First-principles data

layered hexagonal Al0.67Sc0.33N alloyed with La (4.17% of the cation sublattice), flat layers imposed, σ = 0, single SQS configuration, Al30Sc16La2N48 / DFT (PBEsol) (remark: not checked against measurements) / lattice constant a 3.470 Å / lattice constant c 4.356 Å
gas-phase reaction ZnH(OH) → Zn(OH) + H / ωB97M-V//PBE0-D3(BJ) / bond strength as the dissociation enthalpy at T = 298 K 344.1 kJ/mol / free energy change ΔG for the reaction at 298 K, 1 bar 310 kJ/mol / free energy change ΔG for the reaction at 500 K, 1 bar 286 kJ/mol / free energy change ΔG for the reaction at 700 K, 1 bar 262 kJ/mol
Ta at the Σ9 (114)[1-10] symmetric tilt grain boundary in bcc Mo, substituting for Mo 2.9 Å from the boundary plane, one solute atom per 0.84 nm² / DFT (r2SCAN) (remark: this method missed its lab check) / solute segregation energy, referenced to a substitutional site in bulk Mo (negative values favour segregation) 0.05 eV
SiO2 in non-crystalline form, reaction Si-O + H2 → Si-H + H-O of one molecule with one Si-O bond, lowest obtained in a survey of bonds of the same type / PBE0-D3(BJ) on r²SCAN+rVV10 geometries (remark: the same calculation in r2SCAN+rVV10 missed its lab check on reaction energies; a learned potential made the glass) / reaction energy relative to the gas-phase molecule and the pristine glass (negative = exothermic) 0.15 eV